Computed values

Within r2SCAN on HSE06 geometries, Y replacing Ti adjacent to Y replacing Ti in anatase TiO2 (I41/amd, No. 141) (charge -1, spin 1/2, about C1 symmetry, nucleus: O with 2 Ti at 2.05 to 2.25 Å and 1 Y at 2.37 Å, with the most spin) (remark: in a test radical the isotropic part was over 25% off the all-electron value) is found to have an isotropic ¹⁷O hyperfine coupling a of -98.3 MHz and an axial ¹⁷O hyperfine coupling b (A∥ = a + 2b) of -126 MHz. The reaction O(surface) + H2S(g) → S(surface) + H2O(g) on rearranged form of bare monoclinic ZrO2(001), after replacing 2.8 O per nm² by S (1.07 nm² cell) was studied in r2SCAN+rVV10 (remark: not checked against measurements), where its mean reaction energy (from zero up to this coverage) equals -0.30 eV and its mean reaction energy (from 0.9 per nm² up to this coverage) equals -0.26 eV. Sc replacing Hf adjacent to an O-site vacancy in baddeleyite-type HfO2 (charge 0, spin 1/2, on the O site with 3 Hf at a mean 2.08 Å, about C1 symmetry, nucleus: O with 2 Hf at 2.02 to 2.04 Å and 1 Sc at 2.12 Å, 3.65 Å from the atom with the most spin) was studied in HSE, where its principal ¹⁷O hyperfine value (smallest in size) equals -6.65 MHz, its principal ¹⁷O hyperfine value (middle in size) equals -6.75 MHz, its principal ¹⁷O hyperfine value (largest in size) equals -13.9 MHz and its core-polarization part of the isotropic ¹⁷O hyperfine coupling equals 1.69 MHz. InMe3 adsorbed on Pt(111), with a quarter layer of O in fcc hollows (2×2) (molecular adsorbate, areal density 0.94 nm⁻²) was studied in rev-vdW-DF2 (remark: not checked against measurements; at best metastable, as a reacted form is lower in r2SCAN+rVV10), where its adsorption energy (negative if bound) equals -0.85 eV. A C atom (in C4F5; bonded to F and 2 C, and to Ga of the surface) of reacted hexafluorobutadiene (split into F (on Ga) and C4F5 (on Ga and O)) on clean β-Ga2O3(010) surface (surface concentration Γ = 0.73 nm⁻²) was studied in r2SCAN+rVV10 (remark: the surface is metastable, as it has a lower form; other products may be lower), where its bond length C-F equals 1.36 Å, its shortest bond length C-C equals 1.49 Å, its longest bond length C-C equals 1.59 Å, its bond length C-Ga (to the surface) equals 2.05 Å and its height above the adsorbate-free surface's top heavy atom equals 1.7 Å. Si–O bond scission in Si(OH)3-OSiH3, a molecular model of SiO2, via acidic hydrolysis with H3O⁺ in water (associative pathway, 6 additional explicit waters, etchant concentration 1 mol/L) was studied in ωB97M-V/SMD//B3LYP-D4 (remark: this method missed its lab check; probably too high, as the hydronium must stay beside the bond), where its electronic energy of the reactant complex relative to the separated reactants equals -50.1 kJ/mol, its electronic energy of the first transition state relative to the separated reactants (Si-O forms) equals -8.8 kJ/mol, its electronic energy of the intermediate relative to the separated reactants (adduct) equals -20.8 kJ/mol, its electronic energy of the second transition state relative to the separated reactants (Si-O breaks and 2 H transfers) equals 14.5 kJ/mol and its electronic energy of the product complex relative to the separated reactants equals -33.7 kJ/mol. Within optB88-vdW on rev-vdW-DF2 geometries, an ordered monolayer of the carboxylic acid C9H18O2 (R-COOH → RCOO* + ½ H2, R = octyl) on clean Pd(111) single-crystal surface (4.36 molecules/nm², 2 per cell) (remark: this kind of calculation missed its lab check; r2SCAN+rVV10's magnetism here may be an artefact; such changes were mostly too negative; noisy by about 0.05 eV) is found to have a change in work function on coating of -1.15 eV. Within transition-state theory on HSE06//r2SCAN+rVV10 with r2SCAN+rVV10's prefactor, a single Au adatom on monolayer h-BN under 1.5% of biaxial tension (remark: the same calculation in r2SCAN+rVV10 missed its lab check on barriers; only a scale, as the barrier is under 3 kT) is found to have a rate per path of hopping in the easiest direction (25 °C) of 4.2e+11 s⁻¹, a rate per path of hopping in the easiest direction (100 °C) of 5.2e+11 s⁻¹, a rate per path of hopping in the easiest direction (250 °C) of 6.7e+11 s⁻¹ and a rate per path of hopping in the easiest direction (400 °C) of 7.7e+11 s⁻¹. the reaction SiH3CH3* → CH3* + SiH3* on Si-terminated PtSi(011) (axes b < a < c) precovered with 17.7 Pt per nm² (simulation cell of 1.58 nm² in the surface plane) was studied in harmonic transition-state theory on optB88-vdW//rev-vdW-DF2 (remark: the same calculation in rev-vdW-DF2 missed its lab check on clean surfaces' barriers; only an estimate, as no saddle converged), where its log10 of the reaction probability per collision from the gas (300 °C) equals -6.3. An O atom (bonded to 1 In, 1 Ga and 1 Zn; 3.40 Å from the defect) at an O vacancy holding one H (charge -1; as H on metal; the missing O was bonded to 1 Ga and 2 Zn; nearest metals Zn at 1.6 Å, Ga at 1.6 Å, Zn at 2.6 Å, Zn at 2.7 Å and Zn at 3.4 Å) in amorphous In-Ga-Zn oxide (In:Ga:Zn = 2:1:1) was studied in LAK on r2SCAN geometries (remark: such values missed their lab check; a learned potential made the glass; it may ionize in a larger cell; metals trap two of the electrons, and in HSE06 such forms are almost never as stable as charge +1), where its quadrupole coupling C_Q of ¹⁷O equals -2.96 MHz. Within r2SCAN on HSE06 geometries, vanadium replacing Mg in magnesium oxide (MgO) (charge +1, spin 1, about D4h symmetry, nucleus: O with 1 V at 2.02 Å and 5 Mg at 2.13 to 2.21 Å, 2.02 Å from the atom with the most spin, mean of 4 alike) (remark: the sign means little, as η is near 1) is found to have a quadrupole coupling eQVzz/h of ¹⁷O of -1.27 MHz. H migration at Cu(100) (toward the bulk) (initial state: most stable surface site, final state: most stable subsurface site down to 2.15 Å, moving atom: the most weakly adsorbed of 9 H per cell (15.4 nm⁻²), others remain adsorbed) was studied in BEEF-vdW on rescaled rev-vdW-DF2 geometries (remark: not checked against measurements; a lower minimum on the outer side makes the barrier from there higher; the saddle leads to a state with another adatom moved), where its overall barrier (without zero-point energy) equals 0.11 eV. the gas-phase abstraction W((CH3)3CN)2(N(CH3)2)2 + OH → W((CH3)3CN)2(CH3NCH2)(N(CH3)2) + H2O was studied in ωB97X-D3(BJ), where its Hirshfeld charge on the W in the first product equals 0.65 e, its O-H distance (new bond in the second product) equals 0.96 Å, its O-H Mayer bond order (new bond in the second product) equals 1.00 and its Hirshfeld charge on the O in the second product equals -0.33 e. Ru(Me-amd) adsorbed on Ru(10-15) precovered with 13.3 O per nm² (1.35 nm² cell, Me-amd: N,N'-dimethylacetamidinate) was studied in rev-vdW-DF2 (remark: the layer rearranges into a higher form than its reference, and a lower one may exist; the search may have missed a lower arrangement of the layer), where its net Bader charge on the adsorbate equals 0.99 e, its work function change on adsorption equals -1.60 eV and its highest harmonic wavenumber of the adsorbate equals 3058 cm-1. Within RPBE//rev-vdW-DF2, the reaction HCHO* → CH2* + O* on Ir(111) precovered with 1.9 hfac per nm² (1.61 nm² cell, hfac: hexafluoroacetylacetonate) (remark: any barrier to entering the layer is left out) is found to have an energy of the transition state relative to the gas-phase reactant of 1.37 eV. C on Al's site in Al4Sb3As (P-43m) (an ordered alloy) was studied in HSE, where its distance from the C atom to its nearest neighbour, As (charge +1) equals 2.13 Å, its displacement of the C atom from the lattice site (charge +1) equals 0.02 Å, its distance from the C atom to its nearest neighbour, Sb (charge -1) equals 2.29 Å and its displacement of the C atom from the lattice site (charge -1) equals 0.18 Å. Within RPBE//r2SCAN+rVV10, the etch step (*Ge)(*Si)GeCl2 + HCl(g) → (*Ge)GeCl3 + *SiH (HCl breaking the Ge-Si back bond; once the site has reacted with 1 HCl) on dimerized Si0.5Ge0.5(100)-(2×1) with all dimer atoms singly capped by chlorine (the Ge atom with initial neighbours Cl 2.17 Å, Cl 2.18 Å, Si 2.41 Å, Ge 2.45 Å, cleaving its 2.41 Å bond, 1.22 nm² slab cell) (remark: r2SCAN+rVV10 missed its lab check on barriers; a lower path may exist; includes the strain of a crowded layer; one random arrangement of the alloy) is found to have an activation barrier (from the adsorbed state) of 2.09 eV, a transition-state energy (relative to the separated reactants) of 2.16 eV, a reverse barrier of 1.89 eV and an overall barrier (largest rise from any state to a later one) of 2.16 eV. An ordered alloy with Si substituting for 1 of 16 Ge atoms in Ge (Fd-3m, No. 227) (charge-neutral Ge15Si cell with F-43m symmetry, sheared on the (111) plane in the [11-2] direction, remaining stresses relaxed to zero) was studied in RPBE, where its true shear stress (at 1.4% shear strain) equals 0.53 GPa, its true shear stress (at 3.5% shear strain) equals 1.28 GPa, its true shear stress (at 7% shear strain) equals 2.40 GPa, its true shear stress (at 10.5% shear strain) equals 3.36 GPa, its true shear stress (at 14% shear strain) equals 4.13 GPa and its true shear stress (at 17.5% shear strain) equals 4.69 GPa. An O atom (bonded to 1 Ga and 3 Zn; 3.76 Å from the defect) at an O vacancy (charge +2; the missing O was bonded to 4 Zn; nearest metals Zn at 2.1 Å, Zn at 2.4 Å, Zn at 2.5 Å, Zn at 2.5 Å and Zn at 3.0 Å) in amorphous Ga-Zn mixed oxide with a molar Ga-to-Zn ratio of 1:5 was studied in LAK on r2SCAN geometries (remark: such values missed their lab check; a learned potential made the glass), where its quadrupole coupling C_Q of ¹⁷O equals -1.95 MHz. An O atom (bonded to 1 In and 2 Ga; 3.06 Å from the defect) at an O vacancy (charge +2; the missing O was bonded to 2 Ga and 1 Zn; nearest metals Ga at 2.0 Å, Zn at 2.1 Å, Zn at 2.7 Å, Ga at 3.2 Å and Ga at 3.2 Å) in non-crystalline In–Ga–Zn oxide with [In]:[Ga]:[Zn] = 2:3:1 was studied in r²SCAN (remark: such values missed their lab check; a learned potential made the glass; includes a lasting rearrangement of the glass), where its quadrupole coupling C_Q of ¹⁷O equals -4.17 MHz and its field-gradient asymmetry η equals 0.89. Within transition-state theory on HSE06-D3(BJ)//r2SCAN+rVV10, the reaction O-H* + SiMe(NMe2)3 → O-SiMe(NMe2)2* + HNMe2 (first ligand exchange) on amorphous SiO2 with 4.1 OH per nm² (1.45 nm² cell) (remark: r2SCAN+rVV10 missed its lab check on barriers; one patch of a glass that a learned potential made) is found to have a log10 of the rate constant of crossing the barrier in s⁻¹ (from the adsorbed state, 100 °C) of -1.0, a log10 of the rate constant of crossing the barrier in s⁻¹ (from the adsorbed state, 200 °C) of 2.0, a log10 of the rate constant of crossing the barrier in s⁻¹ (from the adsorbed state, 300 °C) of 3.9 and a log10 of the rate constant of crossing the barrier in s⁻¹ (from the adsorbed state, 400 °C) of 5.2. ZrCp(NMe2)3 adsorbed on W(110), with half a layer of O in threefold hollows (2×1) (coverage 0.88 per nm², reacted: split into ZrC9H17N2 (on O) and C2H6N (on W), 1 Zr-N and 1 C-H bonds opened and 1 N-H bond formed) was studied in rev-vdW-DF2 (remark: not checked against measurements; other products may be lower), where its reactive adsorption energy from the gas (negative if exothermic) equals -2.55 eV. Zirconium impurity atoms dissolved in tungsten carbide (WC) (P-6m2, No. 187) (element-rich limits at μ_i = μ_i(pure element) or where a vacancy formation energy reaches zero, other compounds neglected) was studied in RPBE on r2SCAN geometries (remark: the same calculation in r2SCAN missed its lab check; may not be converged with the cell's size; this route is in doubt), where its equilibrium activation energy of diffusion by W vacancies, from its most stable site (W-rich) equals 9.21 eV and its equilibrium activation energy of diffusion by W vacancies, from its most stable site (C-rich) equals 8.81 eV. A neutral As atom on Si's site in H-terminated 4H-SiC(11-20) (periodic cell with a 1.07 nm² cross section) was studied in r2SCAN+rVV10 (remark: its k-points omit Γ, so the gap may be too wide), where its highest occupied level of the slab (with As in the top atomic layer, relative to vacuum) equals -4.46 eV, its lowest unoccupied level of the slab (with As in the top atomic layer, relative to vacuum) equals -3.18 eV, its highest occupied level of the slab (with As in the second atomic layer, relative to vacuum) equals -1.97 eV and its lowest unoccupied level of the slab (with As in the second atomic layer, relative to vacuum) equals -1.87 eV.